Computed values

monoclinic WTiO$_{4}$ in P2$_{1}$, monoclinic was studied in r2SCAN meta-GGA, where its shear modulus equals 96.4 GPa and its Young's modulus equals 254 GPa.

rhombohedral Zn$_{2}$AgTlO$_{4}$ in R$\bar{3}$m, rhombohedral was studied in r2SCAN meta-GGA, where its shear modulus equals 30 GPa and its Young's modulus equals 83 GPa.